YBaCuFeO$_5$ (P4mm) / HSE06 (remark: not the ground state) / maximum site-projected spin moment 3.970 μ_B